## BaSr3O4 (Cmmm), Tb on Sr's site, site 2b at 0.5 0 0, in the growth that favours it most
r2SCAN with HSE06 band edges results
energy of defect formation with the Fermi level at the gap centre: -1.58 eV

## scheelite-type strontium molybdate(VI), (1 0 1) surface plane, O termination above O, Mo and O
r2SCAN results
surface energy: 0.77 J/m^2

## Ga4ZnAs4S (R3m, rhombohedral), zinc-site vacancy, in the growth that favours it most
r2SCAN with HSE06 band edges results
energy of defect formation with the Fermi level at the gap centre: 0.39 eV

## defect chalcopyrite Al2CdTe4 (I-4, tetragonal), fluorine dopant on a tellurium site
HSE06 results
(+/−) level relative to the valence band maximum: 1.54 eV
(+/−) level's depth below the conduction band minimum: 1.03 eV

## LaInS3 (Pnma), La vacancy
r2SCAN with HSE06 band edges results
remark: further charges may be stable
(+/−) level relative to the valence band maximum: 0.26 eV
(+/−) level's depth below the conduction band minimum: 1.53 eV
(−/3−) level relative to the valence band maximum: 1.04 eV
(−/3−) level's depth below the conduction band minimum: 0.76 eV

## SnCrO4 (P21/c, monoclinic)
r2SCAN results
volume per atom: 10.7 Å^3/atom

## stannic pyrophosphate (SnP2O7) (P-1, triclinic), (0 0 1) surface plane, O termination above PO
r2SCAN results
displacement of surface oxygen atoms away from the middle of the slab: -0.62 angstrom

## In2CuAgTe4 (I-4, tetragonal), (1 0 1) surface plane, Te termination above In and Te, from the bulk band edges
r2SCAN+rVV10 results
CBM depth below vacuum: 4.58 eV

## Al2InSb3 (Cc, monoclinic), antimony-site vacancy, site 4a at 0.13 0.09 0.39
r2SCAN+rVV10 with HSE06 band edges results
unpaired electron number in the q = +1 state: 0.00
unpaired electron number in the q = 0 state: 1
unpaired electron number in the q = -1 state: 0.00
unpaired electron number in the q = -2 state: 1
unpaired electron number in the q = -3 state: 0.00

## BaNb2V2O11 (R-3m), (0001) surface, ending in half a plane of Ba over O, from the bulk band edges
r2SCAN results
CBM depth below vacuum: 3.00 eV

## T′-PdLa2O4, (1 0 1) surface plane, half a layer of O termination above La
r2SCAN results
surface energy: 1.00 J/m^2

## Al2GeO4F2 (Pnma), O vacancy, site 4c at 0.03 0.25 0.28
r2SCAN with HSE06 band edges results
remark: further charges may be stable
(2+/0) level relative to the valence band maximum: 2.49 eV
(2+/0) level's depth below the conduction band minimum: 3.98 eV

## calcium metagermanate (CaGeO3) (P-1, triclinic), interstitial hydrogen atom, in the growth that favours it most
r2SCAN with HSE06 band edges results
energy of defect formation with the Fermi level at the gap centre: 0.15 eV

## Ca3Ga3SbSi2O14 (P321), (10-10) surface, ending in O over Ca, from the bulk band edges
HSE06 results
ionisation energy: 8.92 eV

## monoclinic MnSb2S4, (1 0 0) surface plane, Sb termination above 2 S
r2SCAN+rVV10 results
magnetization integrated within the sphere around each topmost Mn atom: 4.28 Bohr magnetons

## V2Sc2O7 (P-1, triclinic), (1 0 0) surface plane, half a layer of O termination above O and V
r2SCAN+U results
energy of occupied surface states above the valence band maximum: 0.31 eV
isotropic surface stress f (tensile positive): 0.2 N/m

## HfCu2Se3 (C2/m, monoclinic), interstitial hydrogen atom, in the growth that favours it most
r2SCAN with HSE06 band edges results
energy of defect formation with the Fermi level at the gap centre: 1.77 eV

## AgLaOTe (P4/nmm, tetragonal), zirconium dopant on a lanthanum site
r2SCAN with HSE06 band edges results
unpaired electron number in the q = +1 state: 0.00
unpaired electron number in the q = 0 state: 1
unpaired electron number in the q = -1 state: 0.00

## AgSbCl6 (C2/m, monoclinic)
r2SCAN+rVV10 results
volume per atom: 25.6 Å^3/atom

## β-gallium sesquioxide, complex formed by a carbon dopant on an oxygen site and an interstitial hydrogen atom
HSE06 results
remark: C_O–H_i(+5) may not be converged; the host may rearrange around C_O–H_i(+5)
(5+/3+) level relative to the valence band maximum: 1.54 eV
(5+/3+) level's depth below the conduction band minimum: 2.65 eV

## BiAg3O3 (I41, tetragonal), bismuth-on-silver antisite, site 8b at 0.03 0.59 0.12
r2SCAN with HSE06 band edges results
remark: further charges may be stable
ZPL (h⁺ capture at q = 0): 1.73 eV
reorganization energy for hole capture by the q = 0 defect: 0.98 eV
average phonon energy ⟨ħω⟩ for hole trapping at a defect of charge 0: 17 meV
classical activation barrier to radiationless hole capture at a centre of charge 0: 0.14 eV
emission peak energy for radiative hole capture in charge state 0: 0.75 eV
emission FWHM at 300 K for hole capture in charge state 0: 0.54 eV

## Ga2Ca5As6 (Pbam, orthorhombic), interstitial hydrogen atom, in the growth that favours it most
r2SCAN with HSE06 band edges results
remark: further charges may be stable
charge-state +1 formation energy (E_F at the VB maximum): 1.21 eV
charge-state -1 formation energy (E_F at the VB maximum): 1.67 eV

## orthorhombic Cu2GeSe3 (Imm2), dilute Hf solute
r2SCAN results
remark: it replaces Ge
dissolution enthalpy under solute-saturated conditions: 1.31 eV
solute relaxation volume: 7.0 Å³ per solute atom

## elemental chromium (Cr) (Pm-3n, cubic), (1 0 0) surface plane, 3 Cr termination above Cr and, on the other side, Cr termination above 3 Cr
r2SCAN results
avg. surface energy γ_s: 3.67 J/m^2
average of the principal surface stresses (mean of both faces, tension positive): 3.3 N/m
measured: Cr (bcc, Im-3m): mean surface energy = 2.2 J/m²